We ran DFT-r2SCAN on B on W's site in amorphous W4N (mean over sites) (remark: not checked against measurements; a learned potential made the glass; some hops don't start from their lowest state; sites were chosen for an easy hop of the host's atom) and found that its binding energy to a neighbouring W vacancy (positive if they attract) is -0.33 eV, its barrier to hop into a neighbouring W vacancy is 0.68 eV and its activation energy of the vacancy hop relative to W's own (barrier difference less binding) is -0.09 eV.